cubic NbC (Fm-3m), N interstitial migration, P_NH3 = P_H2 = 1 bar, hypothetical dilute solution with compound formation suppressed
functional: PBEsol + harmonic transition-state theory on rescaled r²SCAN geometries and vibrations
remark: not checked against measurements; the defect's cell may have distorted, which slightly raises its energy; the barrier differs much at the rougher settings that chose the path
common logarithm of the permeability coefficient in atoms per metre per second at 100 °C: -50.7
common logarithm of the permeability coefficient in atoms per metre per second at 400 °C: -17.4
common logarithm of the permeability coefficient in atoms per metre per second at 800 °C: -1.8

tetragonal WSi2 (I4/mmm), F interstitial migration, fastest diffusion direction, in the (001) plane, p(HF) = p(H2) = 1 bar, assuming a dilute solution and no compound formation
functional: r²SCAN + harmonic transition-state theory
remark: not checked against measurements
common logarithm of the permeability coefficient in atoms per metre per second at 100 °C: -63.8
common logarithm of the permeability coefficient in atoms per metre per second at 400 °C: -27.5
common logarithm of the permeability coefficient in atoms per metre per second at 800 °C: -10.6

hexagonal TaSi2 (P6_222), N interstitial migration, along the fastest axis, which lies in the (001) plane, N2 pressure of 1 bar, dilute-solution approximation, ignoring compound phases
functional: RPBE + harmonic transition-state theory on rescaled r²SCAN geometries and vibrations
remark: not checked against measurements; a lower path may have been missed
common logarithm of the permeability coefficient in atoms per metre per second at 100 °C: -21.5
common logarithm of the permeability coefficient in atoms per metre per second at 400 °C: -4.1
common logarithm of the permeability coefficient in atoms per metre per second at 800 °C: 4.1

tetragonal Ti2CN (I4_1/amd), Cl interstitial migration, parallel to [001], the direction of highest diffusivity, in Cl2 gas at 1 bar, treated as a dilute solid solution with no compound phases, at equilibrium Cl replaces one C and pushes it off its site
functional: RPBE + harmonic transition-state theory on rescaled r²SCAN geometries and vibrations
remark: not checked against measurements; the lowest interstitial has a host atom off its site, which may take a high barrier to reach; in the undisturbed crystal it would dissolve less, bind to vacancies much more strongly and perhaps move faster; the small cell strains the interstitial, raising its energy; the small cell strains the saddle, raising its energy; a lower path may have been missed; reaching this path from the most stable site may cost more
common logarithm of the permeability coefficient in atoms per metre per second at 100 °C: -126.1
common logarithm of the permeability coefficient in atoms per metre per second at 400 °C: -62.3
common logarithm of the permeability coefficient in atoms per metre per second at 800 °C: -32.6